First-principles data

InMoO$_{3}$ [No. 62] (start: HSE06) was studied in G₀W₀@HSE06, where its G₀W₀(HSE06) fundamental gap equals 1.06 eV, its minimum spin-conserving direct band gap (HSE06+G0W0) equals 1.21 eV, its CBM spin splitting ΔE$_{CBM}$ (G₀W₀/HSE06) equals 0.00 eV and its VBM exchange splitting ΔE$_{ex}$ (G₀W₀/HSE06) equals 0.00 eV.